Simulation summary

compound	space group	system	method	formation energy [eV per atom]
Zr8MnNi	C2/m, monoclinic	2 + 2 superlattice	MACE-MPA-0 (machine-learned potential)	-0.1